First-principles data

Cu(111) (clean surface), reaction HfCl4 → HfCl3* + Cl* at a full inhibitor layer of butyltrihydroxysilane (bound by Si(nBu)(OH)3 → SiC4H11O3* + ½ H2; 5.4 per nm²), A = 1.48 nm², P = 10 Pa
functional: transition-state theory on r2SCAN+rVV10
remark: not checked against measurements; from a constrained structure, not a true saddle; includes a rearrangement of the surface; other bonds change too; the reference layer relaxed to a lower form; the top may be a constrained point on the way into the layer; with estimated vibrations
decadic logarithm of the reverse reaction rate constant, k in s⁻¹, at 250 °C: 4.5

bare TiN(100) surface, reaction [C3H4F3S]* + MoCl5 → Cl* + [C3H4F3S]MoCl4 at a full inhibitor layer of CF3C2H4SH (bound by CF3C2H4SH → C3H4SF3* + ½ H2; 5.6 per nm²), less one molecule per cell,, A = 1.78 nm², P = 10 Pa
functional: transition-state theory on r2SCAN+rVV10
remark: not checked against measurements; from a constrained structure, not a true saddle; in the adsorbed product the ligand only bridges to the surface; other bonds change too; the top may be a constrained point on the way into the layer; with estimated vibrations
decadic logarithm of the reverse reaction rate constant, k in s⁻¹, at 400 °C: -3.1